Simulation summary

| Formula | System | Method | Remark | Result |
|---|---|---|---|---|
| EtOH adsorbed on Si(100)-(2×1), with one Cl on each dimer atom | molecularly adsorbed at 0.85 per nm² | r2SCAN+rVV10 | - | substrate deformation energy E_def,sub 0.00 eV; energy cost of distorting the adsorbate from its free geometry to its adsorbed geometry 0.00 eV; interaction energy of the strained adsorbate and surface in the distortion/interaction analysis -0.25 eV; nonlocal dispersion component of E_ads -0.15 eV |
| MoOCl₄ adsorbate on non-crystalline SiO₂ with an areal density of 4.1 OH groups per nm² | molecularly adsorbed at 0.69 per nm² | r2SCAN+rVV10 | one small patch, and a learned potential made the glass; the surface is metastable, as it has a lower form | substrate deformation energy E_def,sub 0.12 eV; energy cost of distorting the adsorbate from its free geometry to its adsorbed geometry 0.23 eV; interaction energy of the strained adsorbate and surface in the distortion/interaction analysis -1.31 eV; nonlocal dispersion component of E_ads -0.31 eV; ZPE change on adsorption 0.02 eV; ω_max of the adsorbate (harmonic) 1047 cm⁻¹ |
| CO₂/α-Al₂O₃(0001) adsorption system, fluorinated surface with 15.3 bridging fluorine atoms/nm² | molecularly adsorbed at 0.73 per nm² | r2SCAN+rVV10 | - | substrate deformation energy E_def,sub 0.00 eV; energy cost of distorting the adsorbate from its free geometry to its adsorbed geometry 0.00 eV; interaction energy of the strained adsorbate and surface in the distortion/interaction analysis -0.18 eV; nonlocal dispersion component of E_ads -0.11 eV; ZPE change on adsorption 0.01 eV; ω_max of the adsorbate (harmonic) 2411 cm⁻¹ |
| B2H6 adsorbed on hydroxylated anatase TiO2(001), with 4.7 terminal OH per nm² | coverage 0.78 per nm², intact | r2SCAN+rVV10 | the real surface's reconstruction is left out | substrate deformation energy E_def,sub 0.01 eV; energy cost of distorting the adsorbate from its free geometry to its adsorbed geometry 0.00 eV; interaction energy of the strained adsorbate and surface in the distortion/interaction analysis -0.32 eV; nonlocal dispersion component of E_ads -0.16 eV |